DFT results

Mg substituting for W at the (112)[1-10] symmetric tilt grain boundary in C11b WSi2, substituting on the most open W site, one solute atom per 0.82 nm² by r²SCAN (remark: not checked against measurements) -> solute segregation energy, referenced to a substitutional site in bulk WSi₂ (negative values favour segregation) -1.27 eV